DFT results

r²SCAN and r²SCAN+rVV10 run on Cd₃BeTe₄ in I4̄2m, #121 (remark: signs depend on the cell's orientation) finished: linear EO (Pockels) coefficient r41 = 4.09 pm/V, linear EO (Pockels) coefficient r63 = 4.05 pm/V
r²SCAN + spin-orbit coupling run on Na₂Mg₂FeH₈ in Pbam, #55, CB electrons finished: maximum S²σ/τ at room temperature = 12 ×10¹⁰ W/(m K² s), maximum S²σ/τ at 600 K = 29 ×10¹⁰ W/(m K² s), maximum S²σ/τ at 900 K = 50 ×10¹⁰ W/(m K² s)
r²SCAN+U run on CaFeGaO₄ in Cmcm, #63, T/K = 300 finished: median mean free path of heat-carrying phonons = 37 nm, median group velocity of heat-carrying phonons = 3.5 km s⁻¹, median relaxation time τ of the heat carriers = 9.6 ps
r²SCAN+rVV10 and r²SCAN run on Sn₃As₄ in P4̄3m, #215 finished: 11 component of the elastic stiffness tensor in Voigt notation = 68.2 GPa, 12 component of the elastic stiffness tensor in Voigt notation = 33.3 GPa, 44 component of the elastic stiffness tensor in Voigt notation = 34.3 GPa
r²SCAN + spin-orbit coupling run on elpasolite Rb₂NaYF₆ in Fm3̄m, #225, hole transport (remark: The holes are so heavy that they may hop rather than move in bands, which the calculation assumes) finished: thermopower at room temperature for a doping level of 1e+18 cm⁻³ = 834 μV/K, thermopower at room temperature for a doping level of 1e+19 cm⁻³ = 636 μV/K, thermopower at room temperature for a doping level of 1e+20 cm⁻³ = 437 μV/K, thermopower at room temperature for a doping level of 1e+21 cm⁻³ = 237 μV/K
r²SCAN + spin-orbit coupling run on α-FeP₄ (remark: The undoped crystal's own electrons and holes change the coefficient by 10 μV/K or more up to 10¹⁸ per cm³ at 900 K, and the second set's often at heavier doping and lower temperature too. Those values hang on the gap, and on giving electrons and holes the same relaxation time. r2SCAN usually makes a gap too narrow) finished: S_undoped(600 K) with DOS scattering = -492 μV/K, S_undoped(900 K) with DOS scattering = -305 μV/K
r²SCAN + spin-orbit coupling run on cubic ZnZrF₆, hole transport finished: thermopower at 900 K for a doping level of 1e+18 cm⁻³ = 857 μV/K, thermopower at 900 K for a doping level of 1e+19 cm⁻³ = 658 μV/K, thermopower at 900 K for a doping level of 1e+20 cm⁻³ = 460 μV/K, thermopower at 900 K for a doping level of 1e+21 cm⁻³ = 260 μV/K
r²SCAN + spin-orbit coupling run on GeTe in Pnma, #62, hole transport (remark: The undoped crystal's own electrons and holes change the coefficient by 10 μV/K or more up to 10¹⁹ per cm³ at 600 K and up to 10²⁰ at 900 K, and the second set's often at heavier doping and lower temperature too. Those values, of which some even have their sign reversed, hang on the gap, and on giving electrons and holes the same relaxation time. r2SCAN usually makes a gap too narrow. HSE06 gives these bands a gap of 0.48 eV) finished: thermopower at 900 K for a doping level of 1e+18 cm⁻³ = -43 μV/K, thermopower at 900 K for a doping level of 1e+19 cm⁻³ = 53 μV/K, thermopower at 900 K for a doping level of 1e+20 cm⁻³ = 195 μV/K, thermopower at 900 K for a doping level of 1e+21 cm⁻³ = 83 μV/K
DFT-r2SCAN run on LaGaO3 in Pm-3m (remark: has imaginary modes) finished: phonon ω_min (imaginary modes negative) = -202 1/cm, high-frequency edge of the phonon DOS = 799 1/cm, highest zone-centre LO frequency = 716 1/cm
HSE06 + spin-orbit coupling run on HfTi₂Ni₃PdAs₄ in Pm, #6, hole transport finished: thermopower at 600 K for a doping level of 1e+18 cm⁻³ = -14 μV/K, thermopower at 600 K for a doping level of 1e+19 cm⁻³ = -13 μV/K, thermopower at 600 K for a doping level of 1e+20 cm⁻³ = -3 μV/K, thermopower at 600 K for a doping level of 1e+21 cm⁻³ = 47 μV/K
DFT-r2SCAN run on Ba₂CaCu₂HgO₆ in P4/mmm, #123 finished: vibrational free energy at 50 K = 47 meV/atom, vibrational free energy at 100 K = 44 meV/atom, vibrational free energy at 200 K = 29 meV/atom, vibrational free energy at 298 K = 5 meV/atom, vibrational free energy at 600 K = -108 meV/atom, vibrational free energy at 1000 K = -315 meV/atom
DFT-r2SCAN run on MgBe₂Se₃ in Cc, #9 finished: dimensionless Fröhlich hole–LO-phonon coupling strength = 0.96, electron Fröhlich coupling constant = 0.63
r²SCAN+rVV10 run on K2LiInBi2 in Ibam, at 300 K finished: lattice contribution to the thermal conductivity along a within one grain of size 100 nm = 0.96 W m⁻¹ K⁻¹, phonon thermal conductivity in the b direction inside one 100 nm grain = 0.53 W m⁻¹ K⁻¹, c-axis lattice thermal conductivity of a single 100 nm grain = 1.1 W m⁻¹ K⁻¹
r²SCAN+U run on Ti2VO5 in C2/c finished: mean phonon frequency ⟨ω⟩ for Ti atoms = 300 1/cm, mean phonon frequency ⟨ω⟩ for V atoms = 258 1/cm, mean phonon frequency ⟨ω⟩ for O atoms = 436 1/cm
HSE06 + spin-orbit coupling run on MgTa₂O₆ in P321, #150, CB electrons finished: thermopower at 600 K for a doping level of 1e+18 cm⁻³ = -720 μV/K, thermopower at 600 K for a doping level of 1e+19 cm⁻³ = -522 μV/K, thermopower at 600 K for a doping level of 1e+20 cm⁻³ = -324 μV/K, thermopower at 600 K for a doping level of 1e+21 cm⁻³ = -135 μV/K
r²SCAN + spin-orbit coupling run on InAsS4 in I-4, holes finished: thermopower at 600 K for a doping level of 1e+18 cm⁻³ = 743 μV/K, thermopower at 600 K for a doping level of 1e+19 cm⁻³ = 545 μV/K, thermopower at 600 K for a doping level of 1e+20 cm⁻³ = 352 μV/K, thermopower at 600 K for a doping level of 1e+21 cm⁻³ = 184 μV/K
r²SCAN+U run on MgMnTeO₆ in P3̄1c, #163, T/K = 600 finished: lattice contribution to the thermal conductivity along a within one grain of size 100 nm = 5.8 W m⁻¹ K⁻¹, phonon thermal conductivity in the b direction inside one 100 nm grain = 5.8 W m⁻¹ K⁻¹, c-axis lattice thermal conductivity of a single 100 nm grain = 2.5 W m⁻¹ K⁻¹
r²SCAN+U run on Mn3(AsO4)2 in P21/c finished: rms vibrational amplitude of Mn in the a direction at 298 K = 0.100 Å, root mean square displacement (RMSD) of Mn along the crystallographic b axis at 298 K = 0.114 Å, u_rms of Mn along c at 298 K = 0.094 Å, rms vibrational amplitude of As in the a direction at 298 K = 0.075 Å, root mean square displacement (RMSD) of As along the crystallographic b axis at 298 K = 0.076 Å, u_rms of As along c at 298 K = 0.082 Å
r²SCAN+rVV10 and r²SCAN run on Ag2HgGeTe2S2 in C2 finished: maximum TSM electromechanical coupling k² = 10.5 %, largest thin-film piezoelectric coefficient e31,f = 0.53 C/m2, maximum harvesting FOM (e31,f)²/(ε_0ε_r) = 2.0 GPa
DFT-r2SCAN run on Ag₂InGaS₄ in I4̄, #82 finished: linear strain along a (%) per 1% increase in volume = 0.30, percentage lattice strain Δc/c at 1% volume dilatation = 0.40
HSE06 + spin-orbit coupling run on CaSn₂O₅ in Cmcm, #63, CB electrons finished: thermopower at room temperature for a doping level of 1e+18 cm⁻³ = -340 μV/K, thermopower at room temperature for a doping level of 1e+19 cm⁻³ = -158 μV/K, thermopower at room temperature for a doping level of 1e+20 cm⁻³ = -43 μV/K
DFT-r2SCAN run on Ga8As7N in F-43m finished: pressure coefficient of the highest-frequency mode = 8.5 cm-1/GPa, Grüneisen parameter of the highest-frequency mode = 1.65, minimum mode Grüneisen parameter for frequencies at or above 50 cm-1 = -1.4, incompressibility = 77 GPa
DFT-r2SCAN run on CdGaPS in R3m, #160, T/K = 600 finished: κph = 8.0 W m⁻¹ K⁻¹, κL (isotopically pure) = 8.2 W m⁻¹ K⁻¹, phonon thermal conductivity for a grain size of 100 nm = 4.6 W m⁻¹ K⁻¹, lattice thermal diffusivity = 4.5 mm²/s, heat capacity at constant volume (Cv) = 1.79 MJ/(m³ K), specific-heat-weighted anharmonic phonon linewidth in percent of frequency = 1.8
r²SCAN+U run on NiGe(BO₃)₂ in R3̄, #148, T/K = 600 finished: lattice contribution to the thermal conductivity along a within one grain of size 100 nm = 8.5 W m⁻¹ K⁻¹, phonon thermal conductivity in the b direction inside one 100 nm grain = 8.5 W m⁻¹ K⁻¹, c-axis lattice thermal conductivity of a single 100 nm grain = 5.5 W m⁻¹ K⁻¹
DFT-r2SCAN run on Mg₂HgS₃ in Fdd2, #43 (remark: signs depend on the cell's orientation) finished: r13^el = -2.06 pm/V, r23^el = 2.11 pm/V, r51^el = -2.07 pm/V, r42^el = 2.10 pm/V, r33^el = -0.15 pm/V
DFT-r2SCAN run on CdBeSe₂ in I4̄2d, #122 finished: high-frequency edge of the phonon DOS = 503 1/cm, highest zone-centre LO frequency = 503 1/cm, average phonon frequency = 214 1/cm, Debye characteristic temperature from the first moment of the phonon spectrum = 411 K, largest gap in the vibrational density of states (VDOS) = 199 1/cm, zero-point energy = 39.8 meV/atom
DFT-r2SCAN run on crocoite (PbCrO₄) finished: frequency of the strongest IR mode = 847 1/cm, integrated IR intensity (strongest peak) = 1175 km/mol, IR intensity summed over all modes = 4564 km/mol, maximum polar-mode LO frequency ωLO = 986 1/cm
r²SCAN+U run on Ca2Cr2O5 in Ima2 (remark: without LO-TO splitting) finished: ω_max(Γ) = 799 1/cm
DFT-r2SCAN run on GeB₄O₇ in Pmn2₁, #31 (remark: without LO-TO splitting) finished: ω_max(Γ) = 1354 1/cm
r²SCAN + spin-orbit coupling run on tetragonal Ru₂Si₃ (remark: The undoped crystal's own electrons and holes change the coefficient by 10 μV/K or more up to 10¹⁸ per cm³ at 600 K and up to 10¹⁹ at 900 K, and the second set's often at heavier doping and lower temperature too. Those values hang on the gap, and on giving electrons and holes the same relaxation time. HSE06 gives these bands a gap of 0.87 eV) finished: conductivity-to-relaxation-time ratio (undoped, a direction, 300 K) = 6.3e-05 ×10¹⁸ per Ω m s, conductivity-to-relaxation-time ratio (undoped, a direction, 600 K) = 0.026 ×10¹⁸ per Ω m s, conductivity-to-relaxation-time ratio (undoped, a direction, 900 K) = 0.27 ×10¹⁸ per Ω m s, c-axis electrical conductivity per relaxation time σ/τ of the undoped material at room temperature = 0.00013 ×10¹⁸ per Ω m s, c-axis electrical conductivity per relaxation time σ/τ of the undoped material at 600 K = 0.053 ×10¹⁸ per Ω m s, c-axis electrical conductivity per relaxation time σ/τ of the undoped material at 900 K = 0.47 ×10¹⁸ per Ω m s
r²SCAN+rVV10 run on MnGa₂TeSe₃ in P1, #1, T/K = 600 finished: cubic anharmonic force as a percentage of the harmonic force at classical thermal displacements = 27, four-phonon scattering as a percentage of all scattering of heat-carrying phonons = 16, coherences' conductivity κC as a percentage of total lattice thermal conductivity = 4
r²SCAN + spin-orbit coupling run on post-aragonite SrCO₃, CB electrons finished: thermopower at room temperature for a doping level of 1e+18 cm⁻³ = -783 μV/K, thermopower at room temperature for a doping level of 1e+19 cm⁻³ = -585 μV/K, thermopower at room temperature for a doping level of 1e+20 cm⁻³ = -388 μV/K, thermopower at room temperature for a doping level of 1e+21 cm⁻³ = -197 μV/K